DFT results

Crystal; Symmetry; Method; Remark; Cell volume per atom [Å³ per atom]
CrSe4Ta; P-6m2, no. 187; rev-vdW-DF2; doubtful; 20.5